| crystal | case | method | remark | result |
|---|---|---|---|---|
| gaseous ZrOCl | name: chlorooxozirconium | CCSD(T)//ωB97X-D3(BJ) | not checked against measurements | vertical ionization energy 7.20 eV; adiabatic IP 7.16 eV; electron affinity E(optimized neutral) − E(optimized anion) 1.73 eV; vertical electron detachment energy of the anion 1.76 eV |
| gaseous TiBr3 | name: titanium tribromide | r2SCAN-D4//ωB97X-D3(BJ) | - | vertical ionization energy 8.53 eV |
| gaseous MoI2 | name: molybdenum diiodide | r2SCAN-D4//ωB97X-D3(BJ) | not checked against measurements | vertical ionization energy 7.96 eV; adiabatic IP 7.99 eV; electron affinity E(optimized neutral) − E(optimized anion) 2.79 eV |
| gaseous ReI4 | name: rhenium tetraiodide | r2SCAN-D4//ωB97X-D3(BJ) | not checked against measurements | vertical ionization energy 7.29 eV; adiabatic IP 7.11 eV; electron affinity E(optimized neutral) − E(optimized anion) 3.13 eV |
| gaseous Si(OMe)2(OiPr) | name: isopropoxodimethoxosilicon | PBE0-D3(BJ)//ωB97X-D3(BJ) | not checked against measurements | vertical ionization energy 7.53 eV; adiabatic IP 5.99 eV; vertical electron affinity EA_v 0.43 eV; electron affinity E(optimized neutral) − E(optimized anion) 1.33 eV; vertical electron detachment energy of the anion 2.19 eV |
| gaseous AsO2H | name: hydridodioxoarsenic | B2GP-PLYP-D3(BJ)//ωB97X-D3(BJ) | not checked against measurements | vertical ionization energy 11.92 eV; adiabatic IP 11.45 eV; vertical electron affinity EA_v 0.58 eV; electron affinity E(optimized neutral) − E(optimized anion) 1.99 eV; vertical electron detachment energy of the anion 3.41 eV |
| gaseous GeI | name: iodogermylidyne radical | PBE0-D3(BJ)//ωB97X-D3(BJ) | not checked against measurements | vertical ionization energy 7.30 eV; adiabatic IP 7.25 eV; electron affinity E(optimized neutral) − E(optimized anion) 1.52 eV |
| gaseous Ni(CO)2(thf) | name: dicarbonyl(tetrahydrofuran)nickel | ωB97M-V//ωB97X-D3(BJ) | not checked against measurements; the double hybrid and the other functionals disagree | vertical ionization energy 6.83 eV; adiabatic IP 6.14 eV; adiabatic electron affinity (anion is a weakly bound complex of fragments) 0.05 eV; VDE (anion optimizes to a loose complex of fragments) 0.90 eV |
| gaseous 4-ClC6H4NH2 | name: 4-chloroaniline | B2GP-PLYP-D3(BJ)//ωB97X-D3(BJ) | - | vertical ionization energy 7.97 eV; adiabatic IP 7.67 eV |
| gaseous ZrCl4(PMe3) | name: tetrachloro(trimethylphosphine)zirconium | PBE0-D3(BJ)//ωB97X-D3(BJ) | not checked against measurements | vertical ionization energy 9.15 eV; adiabatic IP 8.28 eV; vertical electron affinity EA_v 0.86 eV; electron affinity E(optimized neutral) − E(optimized anion) 1.28 eV; vertical electron detachment energy of the anion 1.66 eV |
| gaseous CHF=CH | name: 2-fluorovinyl radical | r2SCAN-D4//ωB97X-D3(BJ) | not checked against measurements | vertical ionization energy 10.52 eV; IE_ad (rearranged cation structure) 8.72 eV; vertical electron affinity EA_v 0.76 eV; vertical electron detachment energy of the anion 1.99 eV |
| gaseous CaCl2 | name: calcium dichloride | r2SCAN-D4//ωB97X-D3(BJ) | not checked against measurements | vertical ionization energy 10.03 eV; adiabatic IP 9.43 eV; vertical electron affinity EA_v 0.86 eV; electron affinity E(optimized neutral) − E(optimized anion) 1.09 eV; vertical electron detachment energy of the anion 1.29 eV |
| gaseous GeF2Br2 | name: dibromodifluorogermane | PBE0-D3(BJ)//ωB97X-D3(BJ) | - | vertical ionization energy 11.26 eV |
| gaseous SiH(NMe2)3 | name: tris(dimethylamino)silane (3DMAS) | B2GP-PLYP-D3(BJ)//ωB97X-D3(BJ) | not checked against measurements | vertical ionization energy 7.60 eV; adiabatic IP 7.27 eV |
| gaseous Os(OH)2 | name: dihydroxoosmium | ωB97M-V//ωB97X-D3(BJ) | not checked against measurements; a ground state's spin is unsure; not a one-electron transition, so may not be a spectrum's first strong band | vertical ionization energy 8.39 eV |
| gaseous AsH2(SH) | name: (sulfanyl)arsine | B2GP-PLYP-D3(BJ)//ωB97X-D3(BJ) | not checked against measurements | vertical ionization energy 9.63 eV; adiabatic IP 9.06 eV; electron affinity E(optimized neutral) − E(optimized anion) 0.28 eV; vertical electron detachment energy of the anion 1.38 eV |
| gaseous Ru(CO)(CNMe) | name: carbonyl(methyl isocyanide)ruthenium | ωB97M-V//ωB97X-D3(BJ) | not checked against measurements; a ground state's spin is unsure | vertical ionization energy 6.53 eV; vertical electron affinity EA_v 0.35 eV; electron affinity E(optimized neutral) − E(optimized anion) 0.77 eV |
| gaseous SnClI2 | name: chlorodiiodotin | B2GP-PLYP-D3(BJ)//ωB97X-D3(BJ) | not checked against measurements | vertical ionization energy 8.52 eV; adiabatic IP 7.93 eV; electron affinity E(optimized neutral) − E(optimized anion) 3.94 eV |
| gaseous WOF | name: fluorooxotungsten | r2SCAN-D4//ωB97X-D3(BJ) | not checked against measurements | vertical ionization energy 9.55 eV; adiabatic IP 8.74 eV; vertical electron affinity EA_v 1.45 eV |
| gaseous Sr(O2CH)2 | name: bis(formato)strontium | B2GP-PLYP-D3(BJ)//ωB97X-D3(BJ) | not checked against measurements | vertical ionization energy 10.22 eV; IE_ad (rearranged cation structure) 9.65 eV; electron affinity E(optimized neutral) − E(optimized anion) 0.43 eV; vertical electron detachment energy of the anion 0.72 eV |
| gaseous NbFCl | name: chlorofluoroniobium | PBE0-D3(BJ)//ωB97X-D3(BJ) | not checked against measurements | vertical ionization energy 8.28 eV; adiabatic IP 8.09 eV; vertical electron affinity EA_v 0.89 eV |
| gaseous WF5(OSiMe3) | name: pentafluoro(trimethylsiloxo)tungsten | PBE0-D3(BJ)//ωB97X-D3(BJ) | not checked against measurements | vertical ionization energy 10.98 eV; adiabatic IP 9.87 eV; vertical electron affinity EA_v 1.74 eV; electron affinity E(optimized neutral) − E(optimized anion) 2.31 eV; vertical electron detachment energy of the anion 3.07 eV |
| gaseous Si(CF3)Cl | name: chloro(trifluoromethyl)silicon | PBE0-D3(BJ)//ωB97X-D3(BJ) | not checked against measurements | vertical ionization energy 9.82 eV; adiabatic IP 9.30 eV; vertical electron affinity EA_v 1.64 eV; vertical electron detachment energy of the anion 2.07 eV |
| gaseous ScCl3(NHMe2) | name: trichloro(dimethylamine)scandium | ωB97M-V//ωB97X-D3(BJ) | not checked against measurements | vertical ionization energy 10.89 eV; adiabatic ionization energy (cation is a weakly bound complex of fragments) 9.51 eV; electron affinity E(optimized neutral) − E(optimized anion) 0.64 eV; vertical electron detachment energy of the anion 1.41 eV |
| gaseous TeOF2 | name: difluorooxotellurium | r2SCAN-D4//ωB97X-D3(BJ) | not checked against measurements | vertical ionization energy 11.38 eV; adiabatic IP 10.96 eV; vertical electron affinity EA_v 0.61 eV; vertical electron detachment energy of the anion 3.38 eV |
| gaseous YCp2 | name: bis(cyclopentadienyl)yttrium | PBE0-D3(BJ)//ωB97X-D3(BJ) | not checked against measurements | vertical ionization energy 4.74 eV; adiabatic IP 4.72 eV; vertical electron affinity EA_v 0.30 eV; electron affinity E(optimized neutral) − E(optimized anion) 0.38 eV; vertical electron detachment energy of the anion 0.39 eV |
| gaseous RuI2(CO)2 | name: dicarbonyldiiodoruthenium | B2GP-PLYP-D3(BJ)//ωB97X-D3(BJ) | not checked against measurements | vertical ionization energy 8.36 eV; adiabatic IP 8.36 eV; electron affinity E(optimized neutral) − E(optimized anion) 3.10 eV |
| gaseous GaMe | name: methylgallium | PBE0-D3(BJ)//ωB97X-D3(BJ) | - | vertical ionization energy 7.83 eV |
| gaseous C2H | name: ethynyl radical | B2GP-PLYP-D3(BJ)//ωB97X-D3(BJ) | not checked against measurements | vertical ionization energy 11.59 eV; vertical electron affinity EA_v 2.94 eV; vertical electron detachment energy of the anion 3.11 eV |
| gaseous CuBr2 | name: copper dibromide | PBE0-D3(BJ)//ωB97X-D3(BJ) | - | vertical ionization energy 10.11 eV |
| gaseous Si(O)HMe | name: hydrido(methyl)oxosilicon | r2SCAN-D4//ωB97X-D3(BJ) | not checked against measurements | vertical ionization energy 10.10 eV; electron affinity E(optimized neutral) − E(optimized anion) 0.68 eV; vertical electron detachment energy of the anion 1.48 eV |
| gaseous Al(OEt) | name: ethoxoaluminium | CCSD(T)//ωB97X-D3(BJ) | not checked against measurements | vertical ionization energy 8.78 eV; adiabatic IP 8.65 eV |